Computed values

| formula | space group | method | remark | result |
|---|---|---|---|---|
| P6/mmm BaAg5(11-21) on P6/mmm SrAg5(11-21) | - | r2SCAN+rVV10 | - | work of interfacial separation 1.92 J/m²; minimum distance across the interface d_min 2.82 Å; work function of BaAg5 minus that of SrAg5 -0.405 eV |
| cubic InP(110)/cubic RuS2(100), fit 2 | - | r2SCAN+rVV10 | - | work of interfacial separation 1.12 J/m²; minimum distance across the interface d_min 2.43 Å; interface dipole potential 0.0968 eV |
| orthorhombic PtGe2(110)/orthorhombic AlInN2(100) [wurtzite (11-20)] | - | r2SCAN+rVV10 | - | minimum distance across the interface d_min 1.91 Å; interface dipole potential 0.918 eV |
| Im-3m Li(110) on P63/mmc MnSb(10-10), fit 2 | - | r2SCAN+rVV10 | - | work of interfacial separation 1.87 J/m²; minimum distance across the interface d_min 2.75 Å; work function of Li minus that of MnSb -1.50 eV |
| In0.6875Ga0.3125As/In0.875Al0.125As0.25P0.75 on In0.5Al0.5As(001) | - | HSE06 + SOC | - | ΔEc (In0.875Al0.125As0.25P0.75 relative to In0.6875Ga0.3125As) 0.463 eV; ΔEv (In0.6875Ga0.3125As relative to In0.875Al0.125As0.25P0.75) 0.418 eV; calculated energy gap of In0.6875Ga0.3125As 0.479 eV; calculated energy gap of In0.875Al0.125As0.25P0.75 1.36 eV |
| Er on Ga2AsSb(001) | - | r2SCAN with HSE06 band edges | this method failed a lab check: a barrier's change between two contacts on one III–V crystal; this method failed a lab check: a barrier's change between two nitrides or other such compounds on Si or Ge; 4f levels left out | n-type Schottky barrier height 0.112 eV; p-type Schottky barrier height 0.299 eV |
| orthorhombic Ba2MgAsP | #36 | r2SCAN meta-GGA | - | mean atomic volume 31.6 A^3/atom |
| β-AlGaO3/β-Al0.25Ga1.75O3 on β-Ga2O3(−201) | - | a dielectric-dependent hybrid + SOC | this method failed a lab check: barrier for holes | ΔEv (β-AlGaO3 relative to β-Al0.25Ga1.75O3) -0.147 eV |
| Ru(0001)/CaO(110) | - | r2SCAN+rVV10 | this method failed a lab check: a work of adhesion's change between two substrates | work of separation (WoS) 1.71 J/m²; effective work of adhesion min(W_sep, 2γ_metal) 1.71 J/m²; contact angle θ 118 deg |
| orthorhombic NiSi(001)/monoclinic HfO2(10-1) | - | r2SCAN+rVV10 | this method failed a lab check: work of separation | work of interfacial separation 1.91 J/m² |
| cubic PbSe(110)/tetragonal Ga2AsP(112) [zincblende (110)] | - | r2SCAN+rVV10 | - | work of interfacial separation 0.570 J/m²; minimum distance across the interface d_min 2.28 Å; interface dipole potential -0.501 eV |
| rhombohedral Sb2Te2Se(0001) deposited on cubic CdS(111)A | - | r2SCAN+rVV10 with HSE06 band edges | - | ΔEv (Sb2Te2Se relative to CdS) 0.761 eV; ΔEc (Sb2Te2Se relative to CdS) -1.14 eV |
| R-3m Bi4Se3(0001) on R-3c Ga2O3(0001) | - | r2SCAN+rVV10 with HSE06 band edges | this method failed a lab check: a barrier's change between two metals on one substrate | n-type Schottky barrier height 1.72 eV; p-type Schottky barrier height 2.92 eV |
| Fd-3m Gd2Ti2O7(110) on Pm-3m BaSnO3(110) | - | r2SCAN+rVV10 with HSE06 band edges | 4f levels left out | ΔEv (Gd2Ti2O7 relative to BaSnO3) 0.0272 eV; ΔEc (Gd2Ti2O7 relative to BaSnO3) 1.93 eV |
| Cmcm ScGe2(010) on Cmce BaSiN2(010) | - | r2SCAN+rVV10 with HSE06 band edges | this method failed a lab check: a barrier's change between two metals on one substrate | n-type Schottky barrier height 3.71 eV; p-type Schottky barrier height 0.427 eV |
| hexagonal Mg(10-10)/enargite-type Cu3PSe4(010), fit 2 | - | r2SCAN+rVV10 | - | minimum distance across the interface d_min 2.54 Å; interface dipole potential -1.17 eV |